Q: What does r2SCAN give for Mg4Ag2Zn3 (P-3m1)?
A: The electrons per atom (filled shells, Ag 4d) is 9.9, the band centre from the Fermi level (filled shells, Ag 4d) is -5.69 eV, the electrons per atom (filled shells, Zn 3d) is 10 and the band centre from the Fermi level (filled shells, Zn 3d) is -7.79 eV.

Task: estimate the r2SCAN+rVV10 result for LaScAs (P4/nmm).
Answer: volume 25 Å³/atom

Task: estimate the r2SCAN+rVV10 result for La3PTe2 (Immm).
Answer: interband ε2 (3 eV) 4.9 and interband ε2 (5 eV) 9.3

Task: estimate the r2SCAN+rVV10 result for CsAg2TcCl8 (P-1).
Answer: field gradient Vzz (Tc) 1.75 ×10²¹ V/m², field gradient's asymmetry (Tc) 0.42, quadrupole coupling size (Tc) 5.45 MHz and highest NQR line (Tc) 0.896 MHz

Task: estimate the r2SCAN result for Hf3Zr3AuSb2 (P-62m).
Answer: quadrupole coupling size (Zr) 26.7 MHz, highest NQR line (Zr) 7.23 MHz, field gradient Vzz (Sb) 1.92 ×10²¹ V/m², field gradient's asymmetry (Sb) 0.00, quadrupole coupling size (Sb) 25.2 MHz and highest NQR line (Sb) 7.56 MHz

Q: What does r2SCAN+rVV10 give for C16H6S6 (P21/c)?
A: The energy above hull is 234 meV/atom, the cohesive energy is 5.40 eV/atom and the density is 1.83 g/cm³.

Q: What does r2SCAN give for Lu5Si3 (P6_3/mcm)?
A: The resistivity times mean free path along worst axis is 39.4 ×10⁻¹⁶ Ω m².

Q: What does r2SCAN give for TiCoGe (P-62m)?
A: The log moment slope with log volume is 2.13 and the hydrostatic bulk modulus is 166 GPa.